niobium palladium telluride (NbPd3Te3) (Amm2) | r²SCAN+rVV10 | average volume per atom 21.7 Å3/atom
BaNi2Cu2Au2ZnSn2 (Immm) | the learned potential PET-OMATPES, at its own relaxed structure and not DFT's | V0 (MLIP-relaxed structure) 19.13 Å3/atom | ML-potential energy of formation for structures optimised with the same potential -0.332 eV per atom | ML-potential decomposition energy (negative if stable, all structures relaxed with the same potential) 65 meV/atom
manganese cobalt aluminum silicide (Mn2Co4AlSi) (P4/mmm) | DFT-r2SCAN | B0 219 GPa
GaO (gallium monoxide) (P42/m) | r²SCAN+rVV10 | density ρ 4.32 g/cm3 | formation energy with respect to competing phases 54 meV/atom | E_coh 4.68 eV per atom
In2Ge3N4 (P21/m) | DFT-r2SCAN | average volume per atom 15.7 Å3/atom
intermetallic Ti2CrFe2Ga (C2/m) | DFT-r2SCAN (remark: the magnetic order is undecided) | net spin moment 0.21 Bohr magnetons per atom
Mo9Ge (C2/m) | DFT-PBEsol | calculated VBM–CBM gap 0.00 eV
Zn4SiN4 (I-4) | DFT-r2SCAN | net spin moment 0.00 Bohr magnetons per atom
Sr2Sc2O5 (P-3m1) | DFT-r2SCAN | average volume per atom 13.4 Å3/atom
iron vanadium oxide (Fe11V8O30) (P-1) | r²SCAN+U | E_form -2.02 eV per atom
scandium titanium tin oxide (Sc2TiSnO6) (Ibca) | r²SCAN+rVV10 | net spin moment 0.00 Bohr magnetons per atom
ZrOSe (Pnma) | r²SCAN+rVV10 | shear modulus μ 59 GPa | Young's modulus 149 GPa
thallium magnesium tin telluride (Tl2MgSnTe4) (P2/m) | r²SCAN+rVV10 | density ρ 7.09 g/cm3 | formation energy with respect to competing phases 51 meV/atom | E_coh 2.93 eV per atom | DOS(EF) 0.40 per eV per atom
manganese cobalt germanide (MnCo3Ge) (R3m) | DFT-r2SCAN | E_form -0.13 eV per atom
indium chromium telluride (In2CrTe4) (P-3m1) | r²SCAN+rVV10 (remark: the magnetic order is undecided) | net spin moment 0.00 Bohr magnetons per atom
FeRhAl2 (I4/mmm), (213) surface | DFT-r2SCAN | γ_surf 2.14 J/m²